Computed values

Formula & Space group & Method & Remark & Result \\
\hline
Ca$_{2}$PbHfO$_{6}$ (calcium lead hafnium oxide) & P2$_{1}$/m & GGA-PBEsol & - & shear modulus G 74 GPa; Young's modulus 190 GPa \\
Ti(0001)/Sc$_{2}$O$_{2}$S(0001) & - & r2SCAN+rVV10 & - & minimum distance across the interface d$_{min}$ 1.94 Å; interfacial dipole 1.27 eV \\
hexagonal C(0001)/LaSF(001) & - & r2SCAN+rVV10 & this method failed a lab check: work of separation & W$_{sep}$ 0.289 J m-2 \\
NdNbO$_{4}$(110) on a SnO$_{2}$(100) substrate & - & r2SCAN+rVV10 with HSE06 band edges & 4f levels left out & VBO (NdNbO$_{4}$ relative to SnO$_{2}$) 1.20 eV; CBO (NdNbO$_{4}$ relative to SnO$_{2}$) 3.53 eV \\
MgS(100) on a Sr$_{3}$P$_{2}$O$_{8}$(01$\bar{1}$2) substrate & - & r2SCAN+rVV10 with HSE06 band edges & - & VBO (MgS relative to Sr$_{3}$P$_{2}$O$_{8}$) 2.75 eV; CBO (MgS relative to Sr$_{3}$P$_{2}$O$_{8}$) -0.950 eV \\
RbBr(100) on a CaO(100) substrate, fit 2 & - & r2SCAN+rVV10 with HSE06 band edges & - & VBO (RbBr relative to CaO) -1.51 eV; CBO (RbBr relative to CaO) -1.46 eV \\
InAs–In$_{0.0625}$Al$_{0.375}$Ga$_{0.5625}$As$_{0.1875}$Sb$_{0.8125}$ heterointerface grown on InP(001) & - & HSE06 with spin–orbit coupling & - & CBO (In$_{0.0625}$Al$_{0.375}$Ga$_{0.5625}$As$_{0.1875}$Sb$_{0.8125}$ relative to InAs) 1.15 eV; VBO (InAs relative to In$_{0.0625}$Al$_{0.375}$Ga$_{0.5625}$As$_{0.1875}$Sb$_{0.8125}$) -0.440 eV; calculated band gap E$_{g}$ of InAs 0.319 eV; calculated band gap E$_{g}$ of In$_{0.0625}$Al$_{0.375}$Ga$_{0.5625}$As$_{0.1875}$Sb$_{0.8125}$ 1.03 eV \\
YAl & Pm-3m & r²SCAN & - & ΔH$_{f}$ -0.44 eV per atom \\